{"compound": "dried amorphous SiO2, with strained, exposed Si and 1.4 free OH per nm²", "system": "C atom (bonded to 2 H and 2 C; C-C 1.52 Å) of intact adsorbed BuPO3H2, coverage 0.69 per nm²", "method": "PBEsol ΔSCF on r2SCAN+rVV10 geometries", "remark": "not checked against measurements; one small patch, and a learned potential made the glass; the surface is metastable, as it has a lower form; at best metastable, as a reacted form is lower", "core-level C 1s binding-energy shift (relative to C bonded to 2 H and 2 C in gaseous BuPO3H2, 1.52 and 1.52 Å from its heavy neighbours) [eV]": 0.41}
{"compound": "a-HfO2 (6.7 OH/nm²)", "system": "C atom (bonded to 2 H, O and C) of intact adsorbed BuOH, coverage = 0.84/nm2", "method": "PBEsol ΔSCF on r2SCAN+rVV10 geometries", "remark": "not checked against measurements; one small patch, and a learned potential made the glass", "core-level C 1s binding-energy shift (relative to C bonded to 2 H, O and C in gaseous BuOH) [eV]": -0.83}
{"compound": "bare Ir(111) surface", "system": "C atom (bonded to H, 2 C and Pt, and to Ir of the surface) of intact adsorbed Pt(MeCp)Me3, coverage = 0.98/nm2", "method": "r2SCAN ΔSCF on r2SCAN+rVV10 geometries", "remark": "not checked against measurements", "core-level C 1s binding-energy shift (relative to C bonded to H, 2 C and Pt in gaseous Pt(MeCp)Me3, 1.41, 1.43 and 2.33 Å from its heavy neighbours, after adding the adsorbate-free surface's work function) [eV]": -0.45, "initial-state part of the C 1s shift (relative to C bonded to H, 2 C and Pt in gaseous Pt(MeCp)Me3, 1.41, 1.43 and 2.33 Å from its heavy neighbours, after adding the adsorbate-free surface's work function) [eV]": 1.96, "final-state (screening) part of the C 1s shift (relative to C bonded to H, 2 C and Pt in gaseous Pt(MeCp)Me3, 1.41, 1.43 and 2.33 Å from its heavy neighbours, after adding the adsorbate-free surface's work function) [eV]": -2.41}
{"compound": "NH2/NH-terminated β-Si3N4(0001) with 6.0 NH2 nm⁻² and 6.0 NH nm⁻²", "system": "C atom (in C4H10Al; bonded to 3 H and C; one of 2 alike) of the adsorbed product of the step N-H* + AlEt3 → N-AlEt2* + C2H6, coverage = 0.67/nm2", "method": "PBEsol ΔSCF on r2SCAN+rVV10 geometries", "remark": "not checked against measurements; the product may have lower forms", "C 1s chemical shift ΔEb against C with 3 H and one C as neighbours in a free triethylaluminium (TEAl) molecule [eV]": -1.76}